DFT results

- c-silicon, C_i-Ge_Si complex, charge +1, spin 1/2, about Cs symmetry, nucleus: Si with 4 Si at 2.34 to 2.36 Å, 3.28 Å from the atom with the most spin, mean of 2 alike: DD-PBE0 on HSE06 geometries (remark: sensitive to the k-mesh) N↑ − N↓ in the atom's Voronoi cell 0.036 electrons
- orthorhombic Si2N2O (disilicon dinitride oxide) (Cmc2_1, #36), H_i-O_N complex, charge +1, spin 1/2, about C1 symmetry, nucleus: Si with 1 O at 1.62 Å and 3 N at 1.72 to 1.73 Å, 2.85 Å from the atom with the most spin: HSE06 (remark: this charge is never the stable one) N↑ − N↓ in the atom's Voronoi cell -0.001 electrons, l = 1 component of the spin population in the atom's PAW sphere -0.001 electrons, d-projected spin magnetization within the atom's PAW sphere -0.001 electrons
- hafnon (hafnium silicate), Vac_Hf defect, charge -3, spin 1/2, about Cs symmetry, nucleus: O with 1 Si at 1.61 Å and 2 Hf at 2.13 to 2.30 Å, 2.74 Å from the atom with the most spin, mean of 2 alike: r2SCAN on HSE06 geometries (remark: this charge is never the stable one) N↑ − N↓ in the atom's Voronoi cell 0.027 electrons
- 4H-silicon carbide, W_Si defect, 4H polytype, charge 0, spin 1, on the quasi-cubic site of Si, about C3v symmetry, nucleus: C with 4 Si at 1.88 to 1.89 Å, 4.34 Å from the atom with the most spin, mean of 6 alike: r2SCAN on HSE06 geometries N↑ − N↓ in the atom's Voronoi cell 0.005 electrons
- quartz (silica) (P3_221, #154), N_O-B_Si complex, charge -1, spin 1/2, about C1 symmetry, nucleus: Si with 3 O at 1.63 Å and 1 N at 1.69 Å, 1.69 Å from the atom with the most spin: PBEsol on HSE06 geometries N↑ − N↓ in the atom's Voronoi cell 0.025 electrons
- diamond-cubic Ge (Fd-3m), vacancy of Ge, at the measured lattice, charge -1, spin 1/2, about Cs symmetry, nucleus: Ge with 4 Ge at 2.45 to 2.47 Å, 4.2 Å from the atom with the most spin, mean of 2 alike: PBEsol on HSE06 geometries (remark: probably depends on the cell's size; sensitive to the k-mesh) N↑ − N↓ in the atom's Voronoi cell 0.030 electrons
- zinc-blende SiGe (F-43m), B on Ge's site next to interstitial H, an ordered alloy, charge -1, spin 1/2, about C3v symmetry, nucleus: Ge with 4 Si at 2.40 to 2.41 Å, 5.87 Å from the atom with the most spin, mean of 3 alike: r2SCAN on HSE06 geometries (remark: this charge is never the stable one; probably depends on the cell's size) N↑ − N↓ in the atom's Voronoi cell 0.015 electrons
- β-silicon nitride (P6_3/m, #176), Zr_Si defect, charge -1, spin 1/2, about Cs symmetry, nucleus: Si with 4 N at 1.73 to 1.74 Å, 4.59 Å from the atom with the most spin: HSE06 N↑ − N↓ in the atom's Voronoi cell 0.015 electrons, PAW-sphere s spin population of the atom 0.005 electrons, l = 1 component of the spin population in the atom's PAW sphere 0.008 electrons, d-projected spin magnetization within the atom's PAW sphere 0.001 electrons